DFT results

At the DFT (PBE) level, trigonal Zr3WMo2N6 in P3m1 (P = 15 GPa) shows an electronic DOS in a window of about ±0.4 eV centered on the Fermi energy of 0.423 states/eV per atom.
According to EAM (force field), hcp Ta (remark: doubtful: it relaxed to a cell whose proportions differ from the given one's by over 8%) has a structural energy difference ΔE relative to the bcc phase of 228.3 meV per atom.